DFT results

When Pd₂C (I4/mcm, tetragonal) (lattice fixed to that of Pd₂B) is calculated with PBEsol, the mean NN distance is 2.309 Å and the average nearest-neighbor distance at the 10-coordinate C site is 2.330 Å.
We ran HSE06+D3 on Ga₂TeS (P3̄m1, trigonal) (uniaxial [11̄00] strain of -1.6%) and found that its mean transverse strain ε_trans is 0.300 %.